When Cs3GeSe3 in C2/m, no. 12 is calculated with r2SCAN+rVV10, the germanium electric field gradient (Vzz) is -2.97 ×10²¹ V/m², the germanium electric field gradient (EFG) asymmetry parameter is 0.01, the Ge quadrupolar coupling constant CQ (absolute value) is 14.1 MHz and the frequency of the uppermost Ge NQR line is 2.35 MHz.
We ran DFT (r2SCAN) on chalcopyrite magnesium silicon arsenide and found that its incompressibility is 66 GPa.
When La2O2(SO4) in C2/c is calculated with DFT (r2SCAN), the S quadrupolar coupling constant CQ (absolute value) is 1.33 MHz and the frequency of the uppermost S NQR line is 0.673 MHz.
We ran r2SCAN+rVV10 on silicon(IV) chloride in P21/c, no. 14 and found that its [101]-direction electron mass is 0.68 mₑ, its effective mass of electrons along the crystallographic b axis is 0.81 mₑ and its [10−1]-direction electron mass is 0.87 mₑ.